Calculated properties

GaZnHf [P6₃/mmc, No. 194] | GGA-PBEsol | lowest optical phonon at the zone centre (negative if imaginary): 66.55 cm⁻¹
Li₂Mg₂Ca₃P₄ [P3̄m1, No. 164] | MACE-MPA-0+D3(BJ) (machine-learned potential) | lowest optical phonon at the zone centre (negative if imaginary): 96.49 cm⁻¹
Cu₄HfSc₅ [P4/mmm, No. 123] | PET-OMat-S (machine-learned potential) | lowest optical phonon at the zone centre (negative if imaginary): 51.39 cm⁻¹
Au₂MnLi [Fm3̄m, No. 225] | SevenNet-l3i5 (machine-learned potential) | lowest optical phonon at the zone centre (negative if imaginary): 75.53 cm⁻¹
BaHSI [P6₃mc, No. 186] | SevenNet-0 (machine-learned potential) | lowest optical phonon at the zone centre (negative if imaginary): 15.38 cm⁻¹
Ga4Al4P5As3 [Pmm2] | GFN1-xTB (tight binding) | lowest optical phonon at the zone centre (negative if imaginary): 53.62 cm⁻¹
Sn₄Au₃Ba₂As [P4̄m2, No. 115] | PET-MAD-S 1.6 (machine-learned potential) | lowest optical phonon at the zone centre (negative if imaginary): 37.97 cm⁻¹
Al₅As₂Sb₃ [R3̄m, No. 166] | PET-OMAD-S (machine-learned potential) | lowest optical phonon at the zone centre (negative if imaginary): 49.85 cm⁻¹
ZnHgSe2 [P-4m2] | Stillinger-Weber (force field) | lowest optical phonon at the zone centre (negative if imaginary): 47.47 cm⁻¹
Ni5PdAl2 [I4/mmm] | PET-OMat-S (machine-learned potential) | lowest optical phonon at the zone centre (negative if imaginary): 96.67 cm⁻¹
Co₅MoWTi [Amm2, No. 38] | PET-OMat-S (machine-learned potential) | lowest optical phonon at the zone centre (negative if imaginary): 70.80 cm⁻¹
Ba2ScBiO6 [Fm-3m] | MACE-MPA-0 (machine-learned potential) | lowest optical phonon at the zone centre (negative if imaginary): -61.78 cm⁻¹
VAu3 [Pm-3m] | PET-OMat-S (machine-learned potential) | lowest optical phonon at the zone centre (negative if imaginary): 69.38 cm⁻¹
Ga₃Co₂RuSc₃ [P6̄2m, No. 189] | SevenNet-l3i5 (machine-learned potential) | lowest optical phonon at the zone centre (negative if imaginary): 78.82 cm⁻¹
Hg₃Mg₂Se₄Te [Imm2, No. 44] | MACE-MPA-0 (machine-learned potential) | lowest optical phonon at the zone centre (negative if imaginary): 16.13 cm⁻¹
PtRu₇ [Fmm2, No. 42] | GFN1-xTB (tight binding) | lowest optical phonon at the zone centre (negative if imaginary): 55.85 cm⁻¹
VNb₅HfN₇ [I4mm, No. 107] | MACE-MPA-0 (machine-learned potential) | lowest optical phonon at the zone centre (negative if imaginary): 45.03 cm⁻¹
Sn₃CuAgNi₇ [Imm2, No. 44] | MACE-MPA-0 (machine-learned potential) | lowest optical phonon at the zone centre (negative if imaginary): -54.11 cm⁻¹
Ga₂CdHf [P4/mmm, No. 123] | MACE-MPA-0 (machine-learned potential) | lowest optical phonon at the zone centre (negative if imaginary): 99.13 cm⁻¹
Zr2PtNiSi4 [Pm] | PET-OMat-S (machine-learned potential) | lowest optical phonon at the zone centre (negative if imaginary): -50.24 cm⁻¹
PbSnFe [Ima2, No. 46] | PET-OMat-S (machine-learned potential) | lowest optical phonon at the zone centre (negative if imaginary): 72.75 cm⁻¹
BiTi₂Zr₂Sb [I4mm, No. 107] | r²SCAN | lowest optical phonon at the zone centre (negative if imaginary): 71.94 cm⁻¹
C₂H₇N₃O₂ [P1̄, No. 2], 3 GPa | PET-OMAD-S+D3(BJ) (machine-learned potential) | lowest optical phonon at the zone centre (negative if imaginary): 80.64 cm⁻¹
Ba4Ta2O9 [P63/m], -1.2% uniaxial strain along [1-100] | GGA-PBEsol | lowest optical phonon at the zone centre (negative if imaginary): 37.18 cm⁻¹ | mean electronic relative permittivity: 3.946 | long-wavelength refractive index (mean over directions): 1.987